Simulation summary

CaScBi (space group I4/mmm) by r2SCAN+rVV10 -> worst-axis resistivity scaling figure of merit ρ0 × λ 116 ×10⁻¹⁶ Ω m², charge-current spin polarization Pj 46 %
TlCaMnBr5 (space group C2/c) by r2SCAN+U+rVV10 shifted to the HSE06 gap -> optical absorption edge at 1 μm⁻¹ (direct transitions only) 4.95 eV, calculated E_onset − Eg 0.05 eV, optical absorption edge at 10 μm⁻¹ (direct transitions only) 5.21 eV, linear absorption coefficient (direct transitions, 589 nm) 0.00 per μm, ideal solar cell efficiency η (thickness L = 0.5 μm, direct absorption) 0.0 %